DFT results

At the r2SCAN meta-GGA level, the (001) surface of Ti8AlSb2 in C2/m (12.7 Å film) shows a density of states N(E) averaged over approximately E_F ± 0.2 eV of 1.122 states/eV per atom.

According to DFT (PBEsol), trigonal Zn3MgTe4(11-20) in #156 (8.7 Å thick film) has an ionization potential (IP) of 5.5 eV.

According to DSH, an As substitutional on S (site 1 of 2) in monoclinic Ga2Cu2S3Te in #5 (site fraction 1/12) (remark: doubtful) has a theoretical maximum gap around the Fermi energy of 0.867 eV and a net spin magnetic moment per cell of 1 μ_B.

According to HSE06+D3(BJ), a sheet of TeAsCl in P63mc (1 layer) (remark: doubtful) has an ionization potential (IP) of 7.5 eV.

At the HSE06 hybrid DFT level, a Sn substitutional on Al (site 1 of 2) in monoclinic AlIn2As3 in #6 (site fraction 1/4) (remark: doubtful: it includes the strain energy of another functional's geometry) shows a ΔE_sub of 1.8 eV.

At the DFT (PBEsol) level, a Br substitutional on S in tetragonal AgPt2S4 in #141 (site fraction 1/16) shows a ΔE_sub of 0.6 eV.

At the DFT (PBEsol) level, tetragonal InAg6Sb in #139 shows a density of states N(E) averaged over approximately E_F ± 0.4 eV of 0.263 states/eV per atom.

According to rVV10, a Cl substitutional on S (site 3 of 4) in monoclinic Pt4S4Se3Te in #6 (site fraction 1/8) has a density of states N(E) averaged over approximately E_F ± 0.4 eV of 0.306 states/eV per atom.